{"compound": "Pt5Zn intermetallic", "space_group": "No. 123", "method": "vdW-DF-cx", "remark": "without LO-TO splitting", "highest-frequency Γ mode without LO–TO splitting [cm⁻¹]": 213}
{"compound": "SeOH2", "space_group": "No. 29", "system": "4.5 GPa", "method": "HSE06+D3", "average electron effective mass [m0]": 0.36}
{"compound": "PbNb2O6", "space_group": "Pmma", "measured": "PbNb2O6 (changbaiite (trigonal), R3m): refractive index 2.485 (at 589 nm, along c)", "method": "HSE06+BSE", "binding energy of the first direct exciton [eV]": 0.394, "reflectance at 589 nm [%]": 19.75, "refractive index at a wavelength of 589 nm": 2.600}
{"compound": "Hf3ZrS7Se", "space_group": "No. 156", "method": "r2SCAN+D3(BJ)", "average electron effective mass [m0]": 0.72}
{"compound": "FeMn intermetallic", "space_group": "No. 51", "method": "MEAM (force field)", "volume [A^3/atom]": 12.0}
{"compound": "BaCa2Sn", "space_group": "Cmcm", "system": "-0.8% biaxial strain in the (001) plane", "method": "DFT-PBEsol", "calculated band gap [eV]": 0.00}
{"compound": "titanium silicide Ti5Si", "space_group": "No. 65", "system": "5 GPa", "method": "DFT (LDA)", "electronic DOS in a window of about ±0.2 eV centered on the Fermi energy [states/eV per atom]": 1.216}
{"compound": "AuAg2SnBi intermetallic", "space_group": "No. 156", "system": "using the AuIn2SnBi cell parameters", "method": "r2SCAN+rVV10", "electronic DOS in a window of about ±0.2 eV centered on the Fermi energy [states/eV per atom]": 0.451}
{"compound": "Cu4Ag2Al9", "space_group": "C2/m", "system": "-0.75% uniaxial strain along [010]", "method": "DFT (r2SCAN)", "cell length a [angstrom]": 4.730, "cell length b [angstrom]": 13.28, "lattice parameter c [angstrom]": 7.014, "mass per unit volume [g/cm3]": 5.385, "average distance from each atom to its closest neighbor [angstrom]": 2.603, "minimum first-shell coordination distance d_min of Cu [angstrom]": 2.578}
{"compound": "SrCa3Ir2Ag2N2", "space_group": "No. 69", "method": "DFT-PBEsol", "calculated band gap [eV]": 0.00}
{"compound": "magnesium lanthanum zirconium oxide MgLa2ZrO6", "space_group": "No. 148", "system": "+1% biaxial strain parallel to (0001)", "method": "hybrid DFT (HSE06)", "cell length a [angstrom]": 5.796, "lattice parameter c [angstrom]": 13.69, "mass per unit volume [g/cm3]": 6.120, "average distance from each atom to its closest neighbor [angstrom]": 2.145, "minimum first-shell coordination distance d_min of O [angstrom]": 2.087, "largest O–ligand distance in the first coordination shell [angstrom]": 2.099}
{"compound": "molybdenum tantalum selenide MoTaSe4", "space_group": "No. 12", "system": "using the ZrTaSe4 cell parameters", "method": "rev-vdW-DF2", "calculated band gap [eV]": 0.00}